First-principles data

Cs4Ta3NbO12 (Im-3m, #229) by SevenNet-0 (machine-learned potential) → longitudinal sound velocity vl (polycrystalline) 6.420 km/s, transverse sound velocity vt of the polycrystalline aggregate 3.783 km/s, θD^el 514.4 K
MnReB8 (P2/m, #10) by DFT (PBEsol) → longitudinal sound velocity vl (polycrystalline) 9.165 km/s, transverse sound velocity vt of the polycrystalline aggregate 5.679 km/s, θD^el 945.0 K
LaYMn2Al6 (Fm-3m, #225) by MACE-MPA-0 (machine-learned potential) → longitudinal sound velocity vl (polycrystalline) 6.137 km/s, transverse sound velocity vt of the polycrystalline aggregate 3.546 km/s, θD^el 438.2 K
CoIn (Pm-3m, #221) by SevenNet-0 (machine-learned potential) → longitudinal sound velocity vl (polycrystalline) 4.257 km/s, transverse sound velocity vt of the polycrystalline aggregate 1.588 km/s, θD^el 216.1 K
AlInGa2PSb3 (P1, #1), P1 ordering, 83% unlike pairs by PET-MAD-S 1.6 (machine-learned potential) → longitudinal sound velocity vl (polycrystalline) 4.200 km/s, transverse sound velocity vt of the polycrystalline aggregate 2.355 km/s, θD^el 256.5 K
Rb2TaBr6 (Fm-3m) by SevenNet-l3i5 (machine-learned potential) → longitudinal sound velocity vl (polycrystalline) 1.876 km/s, transverse sound velocity vt of the polycrystalline aggregate 0.964 km/s, θD^el 97.28 K
PtSTe (F-43m) by PET-OMAD-S (machine-learned potential) → longitudinal sound velocity vl (polycrystalline) 3.287 km/s, transverse sound velocity vt of the polycrystalline aggregate 1.665 km/s, θD^el 191.2 K
InAl2GaP3Sb (Ima2, #46) by PET-OMat-S (machine-learned potential) → longitudinal sound velocity vl (polycrystalline) 5.340 km/s, transverse sound velocity vt of the polycrystalline aggregate 3.038 km/s, θD^el 347.0 K
HfMnIrRh (F-43m, #216) by PET-OMat-S (machine-learned potential) → longitudinal sound velocity vl (polycrystalline) 4.278 km/s, transverse sound velocity vt of the polycrystalline aggregate 2.011 km/s, θD^el 268.2 K
Re3Ir (Pm-3m, #221) by r2SCAN meta-GGA → longitudinal sound velocity vl (polycrystalline) 5.681 km/s, transverse sound velocity vt of the polycrystalline aggregate 3.193 km/s, θD^el 433.5 K
Cu3CaTe4 (P-43m, #215) by SevenNet-l3i5 (machine-learned potential) → longitudinal sound velocity vl (polycrystalline) 3.077 km/s, transverse sound velocity vt of the polycrystalline aggregate 1.394 km/s, θD^el 156.8 K
Ta6IrRh (Pm-3, #200) by MACE-MPA-0 (machine-learned potential) → longitudinal sound velocity vl (polycrystalline) 5.012 km/s, transverse sound velocity vt of the polycrystalline aggregate 2.329 km/s, θD^el 303.9 K
Mn3Ir13 (Amm2, #38) by r2SCAN meta-GGA (remark: not the ground state) → longitudinal sound velocity vl (polycrystalline) 5.252 km/s, transverse sound velocity vt of the polycrystalline aggregate 3.057 km/s, θD^el 418.3 K
Pt3Co2 (Cmmm, #65) by DFT (PBEsol) → longitudinal sound velocity vl (polycrystalline) 4.696 km/s, transverse sound velocity vt of the polycrystalline aggregate 2.316 km/s, θD^el 325.5 K
cubic Laves phase TiCo2 by EAM (force field) → longitudinal sound velocity vl (polycrystalline) 5.960 km/s, transverse sound velocity vt of the polycrystalline aggregate 3.108 km/s, θD^el 439.1 K
Fe2Ir4GaAl (P4/mmm, #123) by DFT-LDA → longitudinal sound velocity vl (polycrystalline) 5.089 km/s, transverse sound velocity vt of the polycrystalline aggregate 2.519 km/s, θD^el 357.7 K
Ti6InBi (Pm-3) by PET-MAD-S 1.6 (machine-learned potential) → longitudinal sound velocity vl (polycrystalline) 4.319 km/s, transverse sound velocity vt of the polycrystalline aggregate 1.817 km/s, θD^el 232.4 K
Sr2Ag2SeTeF2 (Cm, #8) by DFT (PBEsol) → longitudinal sound velocity vl (polycrystalline) 3.741 km/s, transverse sound velocity vt of the polycrystalline aggregate 1.971 km/s, θD^el 239.1 K
cubic caesium tin chloride (Pm-3m, #221) by MACE-MPA-0 (machine-learned potential) → longitudinal sound velocity vl (polycrystalline) 3.326 km/s, transverse sound velocity vt of the polycrystalline aggregate 1.829 km/s, θD^el 184.5 K
cubic inverse perovskite Sr3SiO by vdW-DF-C09 → longitudinal sound velocity vl (polycrystalline) 5.259 km/s, transverse sound velocity vt of the polycrystalline aggregate 3.271 km/s, θD^el 367.8 K
Cu6PbWTe8 (F-43m, #216) by PET-OMAD-S (machine-learned potential) → longitudinal sound velocity vl (polycrystalline) 2.860 km/s, transverse sound velocity vt of the polycrystalline aggregate 1.398 km/s, θD^el 156.5 K
Mn4CoRh7Al4 (P-43m, #215) by SevenNet-0 (machine-learned potential) → longitudinal sound velocity vl (polycrystalline) 5.675 km/s, transverse sound velocity vt of the polycrystalline aggregate 2.429 km/s, θD^el 342.1 K
Pt7Ag (Fm-3m, #225) by DFT (PBEsol) → longitudinal sound velocity vl (polycrystalline) 4.306 km/s, transverse sound velocity vt of the polycrystalline aggregate 2.007 km/s, θD^el 272.0 K
C15 ZrCo2 (Fd-3m) by MACE-MPA-0 (machine-learned potential) → longitudinal sound velocity vl (polycrystalline) 5.206 km/s, transverse sound velocity vt of the polycrystalline aggregate 2.307 km/s, θD^el 322.5 K [experiment: Debye temperature 420 K (from elastic constants)]
Co2CuAl4 (C2/m, #12) by DFT (PBEsol) → longitudinal sound velocity vl (polycrystalline) 6.062 km/s, transverse sound velocity vt of the polycrystalline aggregate 3.220 km/s, θD^el 451.3 K
Y4P3Bi (Pm-3m, #221) by MACE-MPA-0 (machine-learned potential) → longitudinal sound velocity vl (polycrystalline) 5.149 km/s, transverse sound velocity vt of the polycrystalline aggregate 3.087 km/s, θD^el 347.3 K
HfIr3 (Pm-3m, #221), P = 2 GPa by PET-OMAD-S (machine-learned potential) → longitudinal sound velocity vl (polycrystalline) 4.833 km/s, transverse sound velocity vt of the polycrystalline aggregate 2.723 km/s, θD^el 365.9 K
Cu3RuF7 (Cm, #8) by DFT (PBEsol) → longitudinal sound velocity vl (polycrystalline) 3.735 km/s, transverse sound velocity vt of the polycrystalline aggregate 1.631 km/s, θD^el 234.9 K
Be3HgSe4 (P-43m) by SevenNet-0 (machine-learned potential) → longitudinal sound velocity vl (polycrystalline) 4.276 km/s, transverse sound velocity vt of the polycrystalline aggregate 2.125 km/s, θD^el 259.3 K
Li2ZnSi (F-43m, #216) by vdW-DF-cx → longitudinal sound velocity vl (polycrystalline) 5.929 km/s, transverse sound velocity vt of the polycrystalline aggregate 3.776 km/s, θD^el 515.3 K
Y2PdAg (Fm-3m, #225) by PET-OMat-S (machine-learned potential) → longitudinal sound velocity vl (polycrystalline) 3.882 km/s, transverse sound velocity vt of the polycrystalline aggregate 1.808 km/s, θD^el 213.7 K
SnCd3S4 (Pm, #6) by DFT (PBEsol) → longitudinal sound velocity vl (polycrystalline) 3.397 km/s, transverse sound velocity vt of the polycrystalline aggregate 1.399 km/s, θD^el 160.2 K